Computed values

| compound | symmetry | case | theory | surface energy per unit area [J m-2] |
|---|---|---|---|---|
| SmZnSb2 | No. 20 | (111) slab | r2SCAN | 0.5 |
| Ti7W8 | No. 136 | (101) slab | r2SCAN | 2.8 |